DFT results

Crystal; Space group; Theory; ΔHf [eV/atom]
Bi2Ge3O9; P63/m; revPBE+D3; -1.47